Simulation summary

Within TASK, K interstitial close to the Si(001)/Si₄O₅N₂ interface (0.3 Å into the Si from interface 2, bonded to 1 H + 2 N + 6 O at charge +1, bonded to 1 H + 2 N + 2 O + 2 Si at charge -1) (remark: one site in one model; one charge is only metastable; includes a wider rearrangement of the stack; its depth differs with its charge; the same calculation in HSE06 missed its lab check) is found to have an ε(+1/0) − E_VBM, Si of 3.13 eV and an ε(+1/-1) − E_VBM, Si of 2.00 eV.
Within TASK, an O vacancy near the interface of HfO2/SiO2 on Si(001) (3.6 Å into the amorphous HfO2 from interface 3, the second interface of SiO2 with HfO2, at a site bonded to 3 Hf) (remark: one site in one model; not converged with the cell's size; a lower structure may be missing; the same calculation in HSE06 missed its lab check) is found to have an ε(+2/0) − E_VBM, Si of 0.52 eV.
Within r2SCAN meta-GGA, N on Si's site near the interface of SiO2 on Si(001) (model 2) (distance from interface 1 into the Si: 3.1 Å) (remark: one site in one model; the same calculation in HSE06 missed its lab check) is found to have an ε(0/-1) − E_VBM, Si of 0.66 eV.
Within r2SCAN meta-GGA, a Si vacancy with added 2 H near the interface of Si2N2O on Si(001) (3.5 Å into the Si from interface 1) (remark: one site in one model; one charge is only metastable; the same calculation in HSE06 missed its lab check) is found to have an ε(-1/-2) − E_VBM, Si of 1.03 eV.
interstitial O near the interfaces of ZrO₂ on an interfacial SiO₂ layer on Si(001) (SiO₂/Si(001) interface 1 (upper Si face), 0.9 Å into the a-SiO₂, bound to 2 Si in the +1 charge state and 2 Si in the -2 state) was studied in TASK (remark: one site in one model; one charge is only metastable; its rebonding leaves an atom further out short of a bond; the defect moves or rebonds away from this site; not converged with the cell's size; the same calculation in HSE06 missed its lab check), where its ε(+1/0) − E_VBM, Si equals -0.15 eV.
Within TASK, O interstitial close to the Si(001)/HfO₂ interface (0.6 Å into the Si from interface 1, the upper (001) face of Si against HfO2, bonded to 2 Si at charge 0, bonded to 1 Hf + 1 Si at charge -2) (remark: one site in one model; one charge is only metastable; not converged with the cell's size; its depth differs with its charge; the same calculation in HSE06 missed its lab check) is found to have an ε(0/-2) − E_VBM, Si of 2.13 eV.